Simulation summary

compound & case & theory & remark & result \\
\hline
CaTiO₃ (perovskite, 8 f.u.) with Al-for-Ti substitution (×2) and O vacancy (×1) & lowest arrangement found, stress-free, space group P1 & DD-PBE0 on r2SCAN+rVV10 geometries & not checked against measurements & calculated band gap E_g 3.91 eV \\
layered hexagonal (held flat) ZnO with uncompensated vacancies on 4.17% of the O sites & stress-free, Zn48O46 cell & HSE06 on r2SCAN+rVV10 geometries & this method missed its lab check & calculated band gap E_g (counting any defect levels) 2.38 eV \\
rutile TiO2 with 2 Al for Ti and 1 O vacancy in 8 formula units & lowest arrangement found, (110) film strained 50% of the way to the lattice of MoO2, space group Cm & DFT-LDA & not checked against measurements & calculated band gap E_g 2.12 eV \\
wurtzite AlN with Y on 33.3% of the cation sites & (0001) film at +1% biaxial strain, one quasi-random Al32Y16N48 cell & r2SCAN+rVV10 & the same calculation in HSE06 missed its lab check & calculated band gap E_g (counting any defect levels) 3.07 eV \\
vacancy-compensated Ba-doped ZrO₂ (monoclinic, P21/c) with 3.12% Ba on cation sites and 1.56% vacancies on O sites & clamped to the polar phase's (111) plane at +3% biaxial strain, in its own lowest orientation, one quasi-random Zr31BaO63 cell & HSE06 on r2SCAN+rVV10 geometries & not checked against measurements & calculated band gap E_g (counting any defect levels) 5.32 eV \\
perovskite-phase SrZrO₃ & (111) film at 0% biaxial strain, space group Pnma & GGA-PBEsol & not checked against measurements & calculated band gap E_g 3.75 eV \\
vacancy-compensated Ca-doped HfO₂ (monoclinic, P21/c) with 3.12% Ca on cation sites and 1.56% vacancies on O sites & clamped to the polar phase's (001) plane at +3% biaxial strain, in its own lowest orientation, one quasi-random Hf31CaO63 cell & r²SCAN & not checked against measurements & calculated band gap E_g (counting any defect levels) 4.41 eV \\
Sn-alloyed polar Pca2₁ HfO₂ with Sn on 6.25% of cation sites & (111) film at 0% biaxial strain, one quasi-random Hf30Sn2O64 cell & GGA-PBEsol & not checked against measurements & calculated band gap E_g (counting any defect levels) 3.76 eV \\
parallel-stacked MoS₂/WS₂/MoS₂ sandwich structure (AbA BcB AbA) & sites lettered from the bottom, anions in capitals, strained to a common lattice & HSE06 on r2SCAN+rVV10 geometries & not checked against measurements & calculated band gap E_g 1.44 eV \\
GaN in the flat-layer P6_3/mmc-type hexagonal structure (planarity imposed), 16.7% of cation sites occupied by La & clamped to the wurtzite phase's (0001) plane at -3% biaxial strain, one quasi-random Ga40La8N48 cell & DFT-LDA & the same calculation in HSE06 missed its lab check & calculated band gap E_g (counting any defect levels) 0.92 eV \\
4-layer MoS₂ slab with stacking order AbA BcB CaC AbA & sites lettered from the bottom, anions in capitals & HSE06 on r2SCAN+rVV10 geometries & not checked against measurements & calculated band gap E_g 1.48 eV \\
Ga-doped wurtzite Al₀.₇₅Sc₀.₂₅N with Ga on 25% of cation sites & stress-free, one quasi-random Al24Sc12Ga12N48 cell & r2SCAN+rVV10 & the same calculation in HSE06 missed its lab check & calculated band gap E_g (counting any defect levels) 3.84 eV \\